Calculated properties

CdZn4Te4S [Imm2], interstitial H, in the growth that favours it most by r2SCAN+rVV10 with HSE06 band edges → defect formation energy at the valence band maximum (q = +1) 1.03 eV, defect formation energy at the valence band maximum (q = -1) 3.16 eV
hafnium boride Hf3B4 [Immm], (101) surface plane, outermost layer B, subsurface Hf and B and, on the other side, outermost layer Hf, subsurface B and B by r2SCAN → avg. surface energy γ_s 3.33 J m⁻², average of the principal surface stresses (mean of both faces, tension positive) 4.2 N/m
Mg5Se4S [Immm], neutral selenium-site vacancy (V_Se), Se-rich chemical potentials, position 4j, (x, y, z) = (0.5, 0, 0.3) by r2SCAN → unrelaxed formation energy E_f 4.55 eV, Δμ_tot 0.0 μ_B
monoclinic ZrO2, hydrogen at an interstitial site (H_i) by PBE0 → (-/+) thermodynamic transition level above the valence band edge 4.39 eV